Simulation summary

compound & space group & system & method & E$_{surf}$ [J/m²] \\
\hline
Dy3O4F & R-3m & (0001) surface & DFT-r2SCAN & 0.46 \\
cubic Zr$_{6}$InSb(312) slab & #200 & - & DFT-r2SCAN & 1.59 \\